{"compound": "LaAg4Zn8", "space_group": "C2/m, no. 12", "system": "neutral Zn monovacancy (site 4 of 4), 26-atom cell", "method": "PBEsol", "mean outward NN displacement Δr around the defect [Å]": -0.033, "maximum host-atom displacement [Å]": 1.131}
{"compound": "WRuCo2", "space_group": "P4/mmm, no. 123", "system": "neutral Ru monovacancy, 32-atom cell", "method": "r2SCAN", "mean outward NN displacement Δr around the defect [Å]": -0.038, "maximum host-atom displacement [Å]": 0.104}
{"compound": "Ba2AgZn4Ge3", "space_group": "P-4m2, no. 115", "system": "neutral Zn monovacancy (site 1 of 3), 40-atom cell", "method": "r2SCAN", "mean outward NN displacement Δr around the defect [Å]": 0.022, "maximum host-atom displacement [Å]": 0.092}
{"compound": "Pd6CuZn2", "space_group": "Fmmm", "system": "neutral Zn vacancy, 27-atom cell", "method": "r2SCAN", "mean outward NN displacement Δr around the defect [Å]": -0.028, "maximum host-atom displacement [Å]": 0.106}
{"compound": "Y2PdCu3Ga4", "space_group": "P-4m2, no. 115", "system": "neutral Y monovacancy, 30-atom cell", "method": "r2SCAN", "mean outward NN displacement Δr around the defect [Å]": -0.012, "maximum host-atom displacement [Å]": 0.089}
{"compound": "KNaZn3O4", "space_group": "Cm, no. 8", "system": "neutral Na-on-Zn antisite defect (site 2 of 3), 27-atom cell", "method": "r2SCAN", "mean outward NN displacement Δr around the defect [Å]": 0.223, "maximum host-atom displacement [Å]": 0.313}
{"compound": "YSc4GaN6", "space_group": "P2/m, no. 10", "system": "neutral N monovacancy (site 4 of 4), 24-atom cell", "method": "r2SCAN", "mean outward NN displacement Δr around the defect [Å]": 0.067, "maximum host-atom displacement [Å]": 0.185}
{"compound": "ordered HfS1.75Se0.25", "system": "neutral Hf monovacancy (site 2 of 4) in a sheet, 36-atom cell", "method": "PBEsol", "remark": "doubtful: the cell, or its vacuum, may be too small for this result", "mean outward NN displacement Δr around the defect [Å]": 0.148, "maximum host-atom displacement [Å]": 0.932}
{"compound": "Ba2LaRuO6", "space_group": "R-3, no. 148", "system": "neutral O monovacancy, 30-atom cell", "method": "r2SCAN", "remark": "not the ground state", "mean outward NN displacement Δr around the defect [Å]": 0.022, "maximum host-atom displacement [Å]": 0.784}
{"compound": "ZrTiGeSi3", "space_group": "C2221, no. 20", "system": "neutral Zr-on-Ge antisite defect, 36-atom cell", "method": "r2SCAN", "mean outward NN displacement Δr around the defect [Å]": 0.021, "maximum host-atom displacement [Å]": 0.156}
{"compound": "BaSc2HfO6", "space_group": "Pmc21", "system": "neutral Sc-on-Ba antisite, 40-atom cell", "method": "r2SCAN", "mean outward NN displacement Δr around the defect [Å]": -0.415, "maximum host-atom displacement [Å]": 0.722}
{"compound": "Mg6Ir", "space_group": "Cmcm", "system": "neutral Ir-on-Mg antisite (next to 2 Ir and 7 Mg), 42-atom cell", "method": "r2SCAN", "mean outward NN displacement Δr around the defect [Å]": -0.114, "maximum host-atom displacement [Å]": 0.330}
{"compound": "VWMoMn", "space_group": "F-43m, no. 216", "system": "neutral vanadium-on-Mn antisite defect, 32-atom cell", "method": "r2SCAN", "remark": "doubtful", "mean outward NN displacement Δr around the defect [Å]": 0.002, "maximum host-atom displacement [Å]": 0.013}
{"compound": "MgCdZnS3", "space_group": "Cm", "system": "neutral Mg-on-Cd antisite, 36-atom cell", "method": "r2SCAN", "mean outward NN displacement Δr around the defect [Å]": -0.080, "maximum host-atom displacement [Å]": 0.083}
{"compound": "BaMgCuAs2", "space_group": "I-4m2", "system": "neutral Ba vacancy, 25-atom cell", "method": "r2SCAN", "mean outward NN displacement Δr around the defect [Å]": 0.000, "maximum host-atom displacement [Å]": 0.147}
{"compound": "Sc6InGa5", "space_group": "Immm", "system": "neutral Sc-on-Ga antisite (site 1 of 3), 24-atom cell", "method": "r2SCAN", "mean outward NN displacement Δr around the defect [Å]": 0.153, "maximum host-atom displacement [Å]": 0.236}